DFT results

We ran GFN1-xTB (tight binding) on a neutral Si-on-Ge antisite (site 2 of 4) in SiGe7 (Cmm2) (under -1% of biaxial strain in the (110) plane, 32-atom cell) and found that its calculated energy of the lowest unoccupied state relative to the highest occupied state is 0.000 eV.
When the (010) face of ThWB4 (#65) (4.8 Å thick) is calculated with DFT (r2SCAN), the mean nearest-neighbour distance is 2.053 Å, the film thickness measured between the outermost atomic centers is 3.839 Å and the minimum nearest-neighbour distance is 1.776 Å.
When an ultrathin sheet of Sn2Ge2Te3Se is calculated with r2SCAN+rVV10 (remark: doubtful), the valence band maximum below the vacuum level is 4.6 eV.
When the (11-20) surface of Sr2Ag2AsPb (P-6m2) (9.4 Å film) is calculated with revPBE+D3(BJ), the vacuum work function is 3.6 eV.
We ran MACE-MPA-0 (machine-learned potential) on C substituting for N (next to 1 Ga and 5 Sc) in Sc3InGa2N6 (Cm) (1 in 12) and found that its substitution energy is 2.8 eV.
When InGa5AsP2Sb3 (#8) is calculated with DFT (PBE), the calculated band gap is 0.0 eV.
We ran PBE+D3(BJ) on Bi2SbAsSeTe5 (#6) and found that its average distance d_avg from Sb to the 6 nearest atoms is 3.034 Å and its average distance d_avg from As to the 6 nearest atoms is 2.911 Å.
When Cs2Au2I5Br (Fmm2) is calculated with DFT (r2SCAN) (remark: doubtful: it includes the strain energy of another functional's geometry), the mixing enthalpy with respect to I4/mmm CsAuBr3 and I4/mmm CsAuI3 is 3.088 meV atom⁻¹.
We ran DFT (r2SCAN) on the (110) face of Ga3AsN2 (#36) (10.3 Å thick) and found that its EA is 4.1 eV.
When S substituting for B in α-MoB2 (P6/mmm) (1 in 16) is calculated with DFT (LDA), the N(E) within ~0.4 eV of EF is 0.305 states/eV per atom.
We ran DFT (PBE) on a neutral H interstitial in GaP (R-3m) (28-atom cell) and found that its maximum displacement of a host atom from its unrelaxed position is 0.430 Å.
When Ta3NbP4 (#5) is calculated with DFT (PBEsol), the crystal density is 10.18 g/cm3, the mean nearest-neighbour distance is 2.512 Å, the cell parameter a is 4.684 Å, the b lattice parameter is 11.29 Å, the lattice parameter c is 4.684 Å and the conventional unit cell angle β is 90.09 degrees.
When Li6VBr8 (#225) is calculated with DFT (r2SCAN), the magnetic moment is 0.2 μB/atom.
When a neutral oxygen vacancy (V_O) in anatase TiO2 (#141) (30-atom host supercell) is calculated with DFT (PBEsol) (remark: doubtful: the moment doesn't fit the electron count, so bands are partly filled on this k-mesh), the total magnetic moment per cell is 0.883 μ_B and the largest atomic spin magnetic moment is 0.083 μ_B.
We ran LDA (VWN) on the (110) face of L21 MnAu2Al (6.8 Å thick) and found that its N(E) within ~0.2 eV of EF is 0.508 states/eV per atom, its electron spin polarization in an energy window around EF is -22.21 % and its largest atomic spin magnetic moment is 4.019 μ_B.
When MnVO3 (#161) is calculated with DFT (r2SCAN), the magnetic moment is 1.2 μB/atom.